Computed values

| formula | case | theory | remark | result |
|---|---|---|---|---|
| Ru(acac)2(CO)₂* → Ru(acac)2(CO)* + CO* step on ruthenium (0001) bearing 15.7 adsorbed Zn atoms per nm² | 1.59 nm² cell, acac: acetylacetonate | rev-vdW-DF2 | this method missed its lab check on clean surfaces' barriers | E_TS − E_IS, with the adsorbed reactant as initial state 1.75 eV; E_TS relative to the gas-phase reactant 1.25 eV |
| the reaction Ir(EtCp)(chd)* → Ir(cyclo[CH2CHCHCHCHCH])(EtCp)* + H* on Ir(111) precovered with 5.0 O per nm² | 1.61 nm² cell, chd: 1,3-cyclohexadiene | optB88-vdW//rev-vdW-DF2 | the same calculation in rev-vdW-DF2 missed its lab check on clean surfaces' barriers; an adsorbed state may be short-lived | E_TS − E_IS, with the adsorbed reactant as initial state 0.49 eV |
| surface reaction NH(ads) → H(ads) + N(ads) on Rh(100) | - | optB88-vdW//rev-vdW-DF2 | the same calculation in rev-vdW-DF2 missed its lab check | E_TS − E_IS, with the adsorbed reactant as initial state 1.43 eV |